Calculated properties

Within HISS, InCaGeH in P3m1, trigonal is found to have an elastic Debye temperature of 319.7 K.

Within PBEsol, K4Ba4As3P in P-43m is found to have an energy of formation of -0.75 eV per atom.

InCsS2 in I-4m2, tetragonal was studied in PBEsol (remark: without LO-TO splitting), where its top optical phonon equals 285 cm⁻¹.

Fe3Ti2Y in P4/mmm, tetragonal was studied in PBEsol, where its elastic constant C33 equals 284.2 GPa, its elastic constant C44 equals 44.36 GPa, its Poisson's ratio (Hill average) equals 0.322, its longitudinal speed of sound in a polycrystal equals 5.924 km/s, its transverse speed of sound in a polycrystal equals 3.034 km/s and its elastic Debye temperature equals 420.1 K.

Within r2SCAN, full-Heusler GaNi2Nb is found to have a lowest optical phonon at the zone centre (negative if imaginary) of 126.1 cm⁻¹.

Within r²SCAN+D3(BJ)+SOC, Zn2Sn2AsBi3 in C2, monoclinic is found to have an energy of formation of 0.02 eV per atom.

Within BLYP, Ag4Rh in I4/m, tetragonal is found to have a density of states within about 0.2 eV of the Fermi level of 0.507 states/eV per atom.

Within N12, Sn2Ge9Si in P3m1, trigonal is found to have a volume of 24.5 Å³ per atom.